Calculated properties

| Crystal | Symmetry | System | Method | Remark | Result |
|---|---|---|---|---|---|
| ordered Sc2In0.5Ga0.5N | P-6m2 | (11-20) surface plane, t_film = 6.4 Å | DFT (PBEsol) | - | DOS near E_F (about ±0.2 eV) 0.765 states/eV per atom |
| InAl3As4 | P3m1 | (11-20) surface, 4.1 Å film | DFT-LDA | - | theoretical E_g 1.9 eV |
| V7Ni | Im-3m | point defect Co_Ni, sublattice concentration 1/4 | BEEF-vdW | - | energy of substitution -0.2 eV |
| ordered Cs0.5Rb0.5HCl2 | I422 | - | DFT (PBEsol) | - | elastic stiffness constant C44 5.37 GPa; ν_H 0.310; polycrystalline P-wave velocity 2.798 km/s; S-wave velocity of the polycrystalline material 1.469 km/s; Debye temperature (elastic) 161.9 K |
| CoPtNi6 | P-6m2 | neutral H interstitial, 24-atom cell | r2SCAN meta-GGA | - | DOS near E_F (about ±0.4 eV) 1.202 states/eV per atom; near-E_F spin polarization -74.36 %; total magnetization of the cell 19.67 μB; largest single-site spin moment (m_max) 2.107 μB |
| ordered Zr0.8Ti0.2N | I4/m | (110) surface plane, t_film = 10.0 Å | r²SCAN+SOC | - | theoretical E_g 0.0 eV |
| Fr2ThI6 | P-3m1 | (10-10) surface plane, t_film = 14.5 Å | r²SCAN+D3(BJ)-ATM | - | electron affinity (EA) 2.3 eV |
| Na2GaI3 | Immm | point defect Br_I (site 2 of 2), sublattice concentration 1/27 | PBE0 | - | theoretical largest gap near E_F 3.927 eV; theoretical occupied-unoccupied gap 3.927 eV |
| PdAg3 | P63/mmc | (0001) surface, 11.6 Å film | HISS | doubtful: it includes the strain energy of another functional's geometry | surface formation energy 0.9 J m-2 |
| ordered Cd0.8Hg0.2Se0.4Te0.6 | R3m | (010) surface plane, t_film = 6.7 Å | SG4 | - | electron affinity (EA) 3.9 eV |
| Cu4Zn5 | I4/mmm | - | SevenNet-l3i5 (machine-learned potential) | doubtful: it relaxed to a cell whose proportions differ from the given one's by over 8% | Hill-averaged shear modulus G_H 20.08 GPa; modulus of elasticity (Hill average) 56.93 GPa; elastic stiffness constant C11 137.9 GPa; elastic stiffness constant C12 97.36 GPa; elastic stiffness constant C13 107.3 GPa; elastic stiffness constant C33 141.3 GPa |
| ordered Ag2Te0.5S2.5 | I4/m | - | r2SCAN meta-GGA | - | mean atomic volume 19 Å^3/atom |